We ran r²SCAN on an In atom (with a share of the trapped electrons; neighbours O at 2.10, 2.10 and 2.19 Å; nearest metal Ga at 2.67 Å; 1.67 Å from the defect) at an O vacancy (charge 0; the missing O was bonded to 1 In and 2 Ga; nearest metals In at 1.7 Å, Ga at 1.8 Å, Ga at 2.8 Å, Ga at 3.1 Å and In at 3.3 Å) in amorphous indium gallium oxide with an atomic In:Ga ratio of 1:2 (remark: a learned potential made the glass; includes a lasting rearrangement of the glass) and found that its excess s-electron population in the atomic sphere over that of the same atom in the absence of the defect is 0.15.